Calculated properties

| Compound | Symmetry | Method | Remark | net magnetic moment μ [μB per atom] |
|---|---|---|---|---|
| dysprosium magnesium sulfide Dy4MgS7 | Cm | r²SCAN+rVV10 | 4f moments left out | 0.00 |
| potassium antimonide K3Sb | P63/mmc | HSE06+D3 | - | 0.00 |
| CaLaFeSnO6 | Pc | r²SCAN+U | - | 0.00 |
| intermetallic MgIrIn2 | Cmcm | r2SCAN | - | 0.00 |